According to B2GP-PLYP-D3(BJ)//ωB97X-D3(BJ), the gas-phase dissociative electron attachment e⁻ + GeF(OH) → Ge(OH)⁻ + F (remark: not checked against measurements) has a thermochemical threshold energy at 0 K of 5.11 eV.
At the r2SCAN+rVV10 level, the initially bare amorphous Al2O3 surface at an adsorbed HF coverage of 2.7 nm⁻² (A = 1.11 nm² per surface cell) (remark: a rebuilt layer, which a real surface needn't reach; one patch of a glass that a learned potential made) shows a number of broken back bonds in the cell of 2.
At the harmonic transition-state theory on r2SCAN+rVV10//rev-vdW-DF2 level, CCHCHCCHC(ads) → CCHCHC(ads) + CHC(ads) on C49-TiSi2(021) (Si termination, a < c < b) (remark: the same calculation in rev-vdW-DF2 missed its lab check on barriers) shows a log10 of the forward rate constant in s⁻¹ (200 °C) of -1.5, a log10 of the forward rate constant in s⁻¹ (300 °C) of 1.0, a log10 of the forward rate constant in s⁻¹ (400 °C) of 2.7 and a log10 of the backward rate constant in s⁻¹ (300 °C, per site at unit coverages) of 3.5.
According to transition-state theory on optB88-vdW//r2SCAN+rVV10 (no better than guessing on published processes), the initial uptake of trichloro(cyclopentadienyl)hafnium after the inhibitor (dimethylamino)trimethylsilane (100 Pa; a layer with a one-molecule gap in each cell wherever it stays) on bare Ru(0001) versus amorphous HfO2 with 6.7 OH per nm² (precursor at 10 Pa) (remark: r2SCAN+rVV10 missed its lab check on sticking probabilities; first steps on ideal surfaces, not a film's selectivity; one patch of a glass that a learned potential made; the limits are for a further step that takes 1 s or no time; this approach missed its lab check on selectivity; uptake on HfO2 is rough; uptake on Ru(0001) may be too high) has a lower limit of log10 of the uptake rate on Ru(0001) over that on HfO2 (150 °C) of 0.0 and a upper limit of log10 of the uptake rate on Ru(0001) over that on HfO2 (150 °C) of 2.5.
At the scalar-relativistic MP2 level, the fluorine–cesium neutral-atom pair in isolation (collision treated classically, repulsive wall only, lowest state found, as a function of relative translational energy) (remark: not checked against measurements) shows a momentum-transfer cross section (at 100 eV) of 3.28 Å², a momentum-transfer cross section (at 300 eV) of 2.04 Å², a momentum-transfer cross section (at 1000 eV) of 1.00 Å² and a momentum-transfer cross section (at 3000 eV) of 0.464 Å².
At the rev-vdW-DF2 level, delta-Ni2Al3 (No. 164) (remark: not checked against measurements) shows a harmonic free energy of formation at 200 °C of -0.604 eV/atom, a harmonic free energy of formation at 300 °C of -0.600 eV/atom and a harmonic free energy of formation at 400 °C of -0.596 eV/atom.
According to PBE0-D3(BJ)//ωB97X-D3(BJ), the gas-phase dissociation TeH(OEt) → TeH + OEt (remark: not checked against measurements; a structure keeps a stray imaginary mode) has a bond dissociation energy at 0 K of 1.86 eV.
At the r2SCAN level, diffusion of O-site N via O vacancies in baddeleyite-type hafnium oxide (path: the lowest for long-range travel along one line, charge -1) (remark: a rival form or path lies close; not checked against measurements) shows a migration volume (positive if pressure raises the barrier) of -1.6 Å³, a slope of the migration barrier with tensile biaxial strain in the (001) plane of 2 meV/% and a slope of the migration barrier with tensile strain under uniaxial stress along [100] of 6 meV/%.
At the RPBE//rev-vdW-DF2 level, the reaction C2* → 2 C* on Si-terminated tetragonal MoSi2(112) (remark: the surface itself rearranges; a much lower path may exist) shows an activation barrier from the adsorbed reactant of 2.08 eV.
At the rev-vdW-DF2 on r2SCAN+rVV10 geometries level, one Cr atom adsorbed on free-standing monolayer h-BN perforated by a six-atom (one-ring) hole (remark: the same calculation in r2SCAN+rVV10 missed its lab check) shows a binding energy (at its deepest site, against the free atom, positive if bound) of 4.60 eV and an energy relative to an adatom on the pristine sheet (at its deepest site) of -4.35 eV.
According to ωB97M-V//r2SCAN+rVV10, the reaction Zn* + F* + Ga(NMe2)3(g) → Zn(NMe2)* + GaF(NMe2)2(g) at a top Zn atom (originally bonded to 5 F) on (110) ZnF2 (A = 1.65 nm² per surface cell) (remark: not checked against measurements) has a reaction energy of the ligand's uptake of 0.24 eV.
According to r2SCAN, B_i at the (011) twin boundary in NiSi (MnP structure) (3.01 solute atoms/nm²) has a shortest B-Ni distance of 1.95 Å, a shortest B-Si distance of 1.97 Å, a Bader charge of the B solute of -1.13 e and an expansion normal to the boundary, relative to the clean one of 0.33 Å.
According to RPBE, Zn_6 on clean Ti-terminated TiN(111) (lowest-energy geometry found, no chemical reaction with the support) (remark: the same calculation in r2SCAN+rVV10 missed its lab check; a larger cell may hold a lower, longer shape; the slab's magnetism may be an artefact) has a binding energy per atom against isolated adatoms (positive if bound) of 0.14 eV, an energy to detach one atom as an isolated adatom of 0.29 eV, an energy per atom relative to the bulk metal of -0.61 eV, a binding energy per atom against free atoms (positive if bound) of 1.35 eV, an energy to split into adsorbed clusters of 4 and 2 atoms of 0.44 eV and an energy to split into adsorbed clusters of 3 and 3 atoms of 0.39 eV.
According to r2SCAN+rVV10, the etch step (*Si)2(*SiH)Si(OH) + HF(g) + HF(g) → (*Si)2(*SiH)SiF + HF(g) + H2O(g) (HF replacing OH, with a second HF as the proton's relay) on Si(100)-(2×1) with mixed OH/H termination, one OH and one H on every dimer, all OH on a common side of the row (A = 1.18 nm² per surface cell) (remark: the saddle covers only a later part of the step) has a Si-F distance at the transition state (a bond that the reaction forms) of 1.73 Å, a F-H distance at the transition state (a bond that the reaction forms) of 0.94 Å, a O-H distance at the transition state (a bond that the reaction forms) of 0.97 Å, a F-H distance at the transition state (a bond that the reaction breaks, shorter of two) of 1.62 Å, a F-H distance at the transition state (a bond that the reaction breaks, longer of two) of 1.80 Å and a Si-O distance at the transition state (a bond that the reaction breaks) of 2.04 Å.
At the ωB97X-D3(BJ) level, the saddle point for the gas-phase YCl3 + SiH4 → Y(SiH3)Cl2 + HCl silylation reaction (reaction path with spin multiplicity 1) shows a H-Cl distance (forming bond) of 1.36 Å and a H-Cl Mayer bond order (forming bond) of 0.72.
At the RPA@PBEsol//r2SCAN+rVV10 level, H2O on the clean wurtzite ZnO(10-10) surface (associative (non-dissociative) adsorption at 0.75 nm⁻²) shows an adsorption energy (negative if bound) of -1.09 eV.